Computed values

Task: estimate the r2SCAN+rVV10 shifted to the HSE06 gap result for Cu3PdCl8 [C2/m, No. 12].
Answer: calculated onset above band gap 0.61 eV, onset of direct absorption at 10 per μm 3.03 eV, direct absorption at 589 nm 0.00 per μm and efficiency of an ideal solar cell 0.5 μm thick by direct absorption 7.3 %

Task: estimate the r2SCAN shifted to the HSE06 gap result for Li3RuCl8 [C222].
Answer: calculated onset above band gap 0.02 eV, onset of direct absorption at 10 per μm 1.31 eV, direct absorption at 589 nm 13 per μm and efficiency of an ideal solar cell 0.5 μm thick by direct absorption 28.7 %

Q: What does r2SCAN+rVV10 shifted to the HSE06 gap give for C5H5CuIN3O2 [P21/c]?
A: The calculated onset above band gap is 0.34 eV, the onset of direct absorption at 10 per μm is 3.28 eV, the direct absorption at 589 nm is 3.6 per μm and the efficiency of an ideal solar cell 0.5 μm thick by direct absorption is 23.6 %.

Task: estimate the r2SCAN shifted to the HSE06 gap result for NaHg2IO6 [R-3, No. 148].
Answer: calculated onset above band gap 0.98 eV, onset of direct absorption at 10 per μm 3.45 eV, direct absorption at 589 nm 0.00 per μm and efficiency of an ideal solar cell 0.5 μm thick by direct absorption 3.8 %

Task: estimate the r2SCAN shifted to the HSE06 gap result for KCuHfS3 [Cmcm, No. 63].
Answer: calculated onset above band gap 0.07 eV, onset of direct absorption at 10 per μm 2.97 eV, direct absorption at 589 nm 1.9 per μm and efficiency of an ideal solar cell 0.5 μm thick by direct absorption 24.6 %

Q: What does r2SCAN shifted to the HSE06 gap give for CuNb(PO4)2 [P2_1/m, No. 11]?
A: The calculated onset above band gap is 0.12 eV, the onset of direct absorption at 10 per μm is 1.34 eV, the direct absorption at 589 nm is 22 per μm and the efficiency of an ideal solar cell 0.5 μm thick by direct absorption is 27.9 %.

Q: What does r2SCAN+U+rVV10 shifted to the HSE06 gap give for TlSr2MnCl8 [P2/m, No. 10]?
A: The calculated onset above band gap is 0.06 eV, the onset of direct absorption at 10 per μm is 4.46 eV, the direct absorption at 589 nm is 0.58 per μm and the efficiency of an ideal solar cell 0.5 μm thick by direct absorption is 16.1 %.

Task: estimate the r2SCAN+U+rVV10 shifted to the HSE06 gap result for CsAgNiCl6 [P312, No. 149].
Answer: calculated onset above band gap 0.20 eV, onset of direct absorption at 10 per μm 1.92 eV, direct absorption at 589 nm 23 per μm and efficiency of an ideal solar cell 0.5 μm thick by direct absorption 22.7 %

Task: estimate the r2SCAN+rVV10 shifted to the HSE06 gap result for KCu2OsBr8 [P-1].
Answer: calculated onset above band gap 0.01 eV, onset of direct absorption at 10 per μm 0.91 eV, direct absorption at 589 nm 11 per μm and efficiency of an ideal solar cell 0.5 μm thick by direct absorption 28.5 %

Task: estimate the r2SCAN shifted to the HSE06 gap result for Na2LiIrO4 [P2/m].
Answer: calculated onset above band gap 0.32 eV, onset of direct absorption at 10 per μm 2.67 eV, direct absorption at 589 nm 0.00 per μm and efficiency of an ideal solar cell 0.5 μm thick by direct absorption 10.5 %

Task: estimate the r2SCAN+U shifted to the HSE06 gap result for SnWF6 [C2/c, No. 15].
Answer: calculated onset above band gap 1.63 eV, onset of direct absorption at 10 per μm 3.96 eV, direct absorption at 589 nm 0.21 per μm and efficiency of an ideal solar cell 0.5 μm thick by direct absorption 4.0 %

Task: estimate the r2SCAN+rVV10 shifted to the HSE06 gap result for CaInP [Pnma].
Answer: calculated onset above band gap 0.11 eV, onset of direct absorption at 10 per μm 1.65 eV, direct absorption at 589 nm 38 per μm and efficiency of an ideal solar cell 0.5 μm thick by direct absorption 10.6 %

Q: What does r2SCAN shifted to the HSE06 gap give for Ag2SeO4 (silver(I) selenate) [Fddd, No. 70]?
A: The calculated onset above band gap is 0.59 eV, the onset of direct absorption at 10 per μm is 4.41 eV, the direct absorption at 589 nm is 0.00 per μm and the efficiency of an ideal solar cell 0.5 μm thick by direct absorption is 6.9 %.

Task: estimate the r2SCAN+rVV10 shifted to the HSE06 gap result for C14H32I4P2Se2 [P-1].
Answer: calculated onset above band gap 0.62 eV, onset of direct absorption at 10 per μm 3.46 eV, direct absorption at 589 nm 0.00 per μm and efficiency of an ideal solar cell 0.5 μm thick by direct absorption 2.8 %

Task: estimate the r2SCAN+U+rVV10 shifted to the HSE06 gap result for Li4VI6F [Cm].
Answer: calculated onset above band gap 0.04 eV, onset of direct absorption at 10 per μm 3.27 eV, direct absorption at 589 nm 7.3 per μm and efficiency of an ideal solar cell 0.5 μm thick by direct absorption 22.4 %

Q: What does r2SCAN+U shifted to the HSE06 gap give for ZnNiCrO(PO4)2 [Pnma, No. 62]?
A: The calculated onset above band gap is 0.29 eV, the onset of direct absorption at 10 per μm is 3.13 eV, the direct absorption at 589 nm is 0.00 per μm and the efficiency of an ideal solar cell 0.5 μm thick by direct absorption is 7.7 %.

Task: estimate the r2SCAN+rVV10 shifted to the HSE06 gap result for Na2Ga2TeSe3 [C2, No. 5].
Answer: calculated onset above band gap 0.14 eV, onset of direct absorption at 10 per μm 3.63 eV, direct absorption at 589 nm 0.00 per μm and efficiency of an ideal solar cell 0.5 μm thick by direct absorption 6.5 %

Task: estimate the r2SCAN+rVV10 shifted to the HSE06 gap result for IrI3 (iridium triiodide) [R-3, No. 148].
Answer: calculated onset above band gap 0.13 eV, onset of direct absorption at 10 per μm 2.67 eV, direct absorption at 589 nm 0.00 per μm and efficiency of an ideal solar cell 0.5 μm thick by direct absorption 12.7 %

Task: estimate the r2SCAN+rVV10 shifted to the HSE06 gap result for K2Cu2NpSe4 [C2/m, No. 12].
Answer: calculated onset above band gap 0.29 eV, onset of direct absorption at 10 per μm 1.98 eV, direct absorption at 589 nm 8.6 per μm and efficiency of an ideal solar cell 0.5 μm thick by direct absorption 23.2 %

Q: What does r2SCAN shifted to the HSE06 gap give for RbCuH2F8 [C2/m, No. 12]?
A: The calculated onset above band gap is 0.20 eV, the onset of direct absorption at 10 per μm is 3.01 eV, the direct absorption at 589 nm is 0.00 per μm and the efficiency of an ideal solar cell 0.5 μm thick by direct absorption is 6.7 %.

Task: estimate the r2SCAN+rVV10 shifted to the HSE06 gap result for La2OTe2 [Ibam, No. 72].
Answer: calculated onset above band gap 1.11 eV, onset of direct absorption at 10 per μm 3.02 eV, direct absorption at 589 nm 1.4 per μm and efficiency of an ideal solar cell 0.5 μm thick by direct absorption 11.2 %

Task: estimate the r2SCAN shifted to the HSE06 gap + spin-orbit coupling result for Yb(BH4)2 [Fddd].
Answer: calculated onset above band gap 0.00 eV, onset of direct absorption at 10 per μm 2.99 eV, direct absorption at 589 nm 0.00 per μm and efficiency of an ideal solar cell 0.5 μm thick by direct absorption 16.3 %

Task: estimate the r2SCAN shifted to the HSE06 gap result for CoAsP [P21].
Answer: calculated onset above band gap 0.40 eV, onset of direct absorption at 10 per μm 1.16 eV, direct absorption at 589 nm 34 per μm and efficiency of an ideal solar cell 0.5 μm thick by direct absorption 10.9 %

Task: estimate the r2SCAN+rVV10 shifted to the HSE06 gap result for Cs3NaTe2 [Ibam, No. 72].
Answer: calculated onset above band gap 0.24 eV, onset of direct absorption at 10 per μm 3.54 eV, direct absorption at 589 nm 0.00 per μm and efficiency of an ideal solar cell 0.5 μm thick by direct absorption 5.6 %